Simulation summary

Formula, Case, Theory, Magnetic moment within the S's atomic spheres (at 7.97 fs) [μB], Magnetic moment within the S's atomic spheres (at 16.72 fs) [μB], Magnetic moment within the S's atomic spheres (at 25.25 fs) [μB], Magnetic moment within the S's atomic spheres (at 38.03 fs) [μB], Magnetic moment within the S's atomic spheres (at 54.18 fs) [μB], Magnetic moment within the S's atomic spheres (at 77.17 fs) [μB]
bare zinc-blende ZnS(110), "recoil ejection of S from the surface, kick along the outward normal to the S atom, which has 3 S-Zn bonds to the surface and lies 0.01 Å below the highest atom, 1.22 nm² cell at 0 K, one trajectory after a recoil of 7.819 eV", r2SCAN molecular dynamics, 0.00, 0.00, 0.00, 0.31, 0.86, 0.97